Computed values

DFT (r2SCAN) run on AlGa₅Sb₆ (No. 156), under an applied pressure of 4.5 GPa finished: lattice parameter along the a axis = 4.246 Å, unit-cell parameter c = 20.74 Å, theoretical density = 5.671 g/cm3, average nearest-neighbor distance = 2.594 Å, shortest Sb nearest-neighbour distance = 2.589 Å, maximum first-shell Sb–neighbour separation r_max = 2.613 Å
DFT-PBEsol run on WTaCN (No. 25) finished: lattice parameter along the a axis = 2.848 Å, lattice constant b = 2.921 Å, unit-cell parameter c = 5.052 Å, theoretical density = 15.44 g/cm3, average nearest-neighbor distance = 2.202 Å, shortest Ta nearest-neighbour distance = 2.209 Å